| Formula | System | Theory | Remark | Highest occupied level of the slab (before the step, relative to vacuum) [eV] | Lowest unoccupied level of the slab (before the step, relative to vacuum) [eV] | Highest occupied level of the slab (after the step, with any gaseous product gone, relative to vacuum) [eV] |
|---|---|---|---|---|---|---|
| otherwise clean GaP(110) | reaction Ga(C2H5)2* → GaC2H5* + H* + C2H4(g) (β-hydride elimination; the group's β H atom goes to a surface Ga atom that is three or more bonds from its site) at two bonded surface atoms (Ga-H and P-Ga(C2H5)2), 1.25 nm² cell | r2SCAN+rVV10 | its k-points omit Γ, so the gap may be too wide | -5.23 | -3.31 | -5.30 |